When ZnIn2SiO6 (R-3, rhombohedral) (biaxial ε∥ = +3%, (0001) plane) is calculated with PBE, the lattice parameter a is 5.495 Å, the c lattice constant is 13.00 Å, the density is 6.142 g/cm³, the mean nearest-neighbour distance is 1.942 Å, the minimum first-shell distance around In is 2.152 Å and the longest In bond length in the first coordination shell is 2.152 Å. When SrPbTi2O6 (P4/mmm, tetragonal) (biaxial ε∥ = -0.5%, (001) plane) is calculated with r2SCAN, the lattice parameter a is 3.906 Å, the c lattice constant is 7.886 Å, the density is 6.716 g/cm³, the mean nearest-neighbour distance is 2.117 Å, the minimum first-shell distance around Pb is 2.762 Å and the longest Pb bond length in the first coordination shell is 2.802 Å.